First-principles data

CaSc2Si2Th in #129
functional: DFT-PBEsol
net moment: 0.0 μB per atom

Hf2In2N in #164
functional: DFT-r2SCAN
energy of formation: -0.8 eV per atom

as-grown Si:Ga (Ga concentration 10^19.6 cm⁻³, growth at 1200 °C)
functional: HSE (25% exact exchange in Si, 33% in Ge) defect energies with mass action
remark: in holes, at the solubility limit
log10 of the doping limit per cm³: 20.06

AcBRh3(111) surface in #221
functional: RPBE
adsorption energy of N by RPBE: -0.70 eV
adsorption energy of O by RPBE: -0.93 eV
adsorption energy of N less that of O by RPBE: 0.23 eV

As2BeMn3Zr3 in #189
functional: DFT-r2SCAN
energy of formation: -0.7 eV per atom

14 µm of 3C-C, doped to 2e15 cm⁻³
functional: Quantum ESPRESSO (PBE)
breakdown voltage: 2780 V
electrons' drift velocity at breakdown: 1.72 10⁷ cm/s

La2ScRh3 in Immm
functional: DFT-r2SCAN
calculated band gap: 0.0 eV

monoclinic Cu2S3Si
functional: the study of doping limits (r2SCAN, against HSE06's band edges)
p-type doping limit above the valence-band top: -0.39 eV
n-type doping limit below the conduction-band bottom: 1.24 eV

4H-SiC, doped with 10^20 cm⁻³ Al, grown at 2175 °C with anion share 1
functional: our DFT code (r2SCAN)
log10 of the holes per cm³: 19.40
acceptor level: 0.160 eV
log10 of the compensating charge per cm³: 15.14
supersaturation: -0.661 eV

CoCuSnTi in #216
functional: DFT-r2SCAN
largest atomic moment: 0.90 μB
magnetisation: 0.00 T

LuPa9 in P4/nmm
functional: DFT-PBEsol
density: 15.67 g/cm³
states at Fermi level: 2.40 per eV per atom

GaO5Ra2Sc in #74
functional: DFT-r2SCAN
energy of formation: -2.9 eV per atom

Li4Mg5O7 in #164
functional: DFT-r2SCAN
volume: 9 Å³ per atom

CaNi3 in #166
functional: DFT-r2SCAN
density: 6.33 g/cm³
energy above competing phases: -4 meV/atom
cohesive energy: 4.13 eV/atom
states at Fermi level: 0.69 per eV per atom

Mg2GaSbO6 in R3
functional: DFT-r2SCAN
density: 5.38 g/cm³
energy above competing phases: 28 meV/atom
cohesive energy: 4.87 eV/atom

Be4KLaN4 in #124
functional: DFT-HSE06
calculated least direct gap: 2.99 eV